Relaxed structures from a DFT study of a free-standing (010) film of 6 cation layers cut from polar orthorhombic (Pca21) ZrO2; polar axis c, with 4 H2O taken up on each face per 27 Å² cell

They can include metastable forms, forms that only their symmetry keeps from distorting, and reference structures, such as a clean host or a free molecule. Many lattices were held, and may come from another functional. Learned potentials proposed many of the starting structures, and made any amorphous part.

A film (16 H, 32 O and 12 Zr atoms), relaxed in r2SCAN+rVV10:
60
Lattice="5.0847 0 0 0 5.2732 0 0 0 34.3" pbc="T T F"
H 3.075 1.237 6.998
H 0.533 1.396 6.994
O 1.437 1.343 7.366
O 3.979 1.29 7.37
H 1.412 0.498 7.873
H 3.955 2.138 7.872
H 4.897 3.743 8.933
H 2.355 4.171 8.934
H 4.226 0.611 9.071
H 1.684 2.03 9.071
O 4.038 3.314 9.123
O 1.497 4.599 9.124
O 4.383 0.664 10.041
O 1.841 1.978 10.04
Zr 1.226 0.162 10.95
Zr 3.768 2.479 10.95
O 5.066 3.88 11.882
O 2.524 4.035 11.882
O 2.506 1.29 12.324
O 5.048 1.352 12.324
Zr 1.255 2.806 13.268
Zr 3.797 5.109 13.268
O 3.143 3.315 14.237
O 0.601 4.6 14.237
O 3.149 0.679 15.005
O 0.607 1.963 15.005
Zr 1.269 0.17 15.974
Zr 3.811 2.472 15.974
O 0.001 3.876 16.944
O 2.543 4.039 16.944
O 0.001 1.24 17.354
O 2.543 1.402 17.354
Zr 1.269 2.806 18.324
Zr 3.811 5.108 18.324
O 3.149 3.316 19.292
O 0.606 4.599 19.293
O 3.143 0.678 20.061
O 0.601 1.963 20.061
Zr 1.255 0.169 21.03
Zr 3.797 2.473 21.03
O 2.506 3.927 21.974
O 5.048 3.989 21.974
O 5.066 1.244 22.416
O 2.524 1.399 22.416
Zr 1.226 2.799 23.349
Zr 3.768 5.117 23.348
O 4.383 3.303 24.258
O 1.84 4.618 24.255
O 4.039 0.682 25.173
O 1.497 1.969 25.177
H 4.227 3.252 25.228
H 1.682 4.673 25.224
H 4.897 1.111 25.364
H 2.355 1.54 25.367
H 1.414 3.151 26.428
H 3.954 4.785 26.425
O 3.981 3.94 26.932
O 1.438 4.001 26.927
H 3.077 3.889 27.306
H 0.533 4.053 27.3

A film (16 H, 32 O and 12 Zr atoms), relaxed in r2SCAN+rVV10:
60
Lattice="5.0847 0 0 0 5.2732 0 0 0 34.5" pbc="T T F"
H 2.854 3.119 6.984
H 2.784 4.701 6.981
O 2.136 1.299 7.318
O 3.269 3.931 7.324
H 1.179 1.386 7.393
H 2.423 1.202 8.267
H 2.489 3.704 8.919
H 4.751 4.276 8.862
H 3.591 0.205 9.783
H 1.028 2.447 9.758
O 2.196 3.52 9.836
O 4.731 4.387 9.822
O 2.873 0.895 9.875
O 0.334 1.742 9.903
Zr 1.239 0.047 11.015
Zr 3.79 2.605 11.011
O 0.051 3.744 12.161
O 2.588 4.192 12.181
O 2.524 1.521 12.34
O 5.07 1.131 12.364
Zr 1.308 2.759 13.489
Zr 3.851 5.161 13.498
O 3.063 3.363 14.511
O 0.517 4.539 14.514
O 3.004 0.75 15.13
O 0.465 1.885 15.128
Zr 1.241 0.153 16.18
Zr 3.786 2.485 16.179
O 5.072 3.848 17.176
O 2.53 4.061 17.174
O 5.072 1.22 17.549
O 2.529 1.415 17.549
Zr 1.257 2.798 18.544
Zr 3.798 5.11 18.544
O 3.124 3.315 19.517
O 0.581 4.592 19.517
O 3.111 0.679 20.274
O 0.568 1.955 20.273
Zr 1.229 0.164 21.249
Zr 3.772 2.47 21.249
O 2.48 3.923 22.194
O 5.023 3.983 22.194
O 5.041 1.239 22.634
O 2.499 1.395 22.634
Zr 1.2 2.794 23.568
Zr 3.742 5.112 23.567
O 4.356 3.295 24.475
O 1.813 4.611 24.474
O 4.012 0.673 25.394
O 1.469 1.96 25.395
H 4.2 3.243 25.445
H 1.657 4.664 25.444
H 4.87 1.103 25.584
H 2.327 1.53 25.585
H 1.39 3.139 26.642
H 3.931 4.772 26.641
O 3.958 3.925 27.145
O 1.416 3.988 27.142
H 3.055 3.873 27.519
H 0.512 4.04 27.516
